First-principles data

compound, case, theory, remark, mean d(S-Ti) of the bonds to the surface [Å], average Bader charge on each molecule's largest adsorbed fragment [e], "Δμ_z of the cell relative to the uninhibited surface, with z along the outward normal and positive meaning positive end outward [e Å]"
pristine (100) surface of TiN, "full inhibitor layer of diethyl disulfide (bound by Et2S2 → 2 C2H5S*), 1.78 nm² supercell, coverage of 2.8 molecules/nm²", r²SCAN+rVV10, its electronic state is in doubt, 2.55, -0.50, -0.81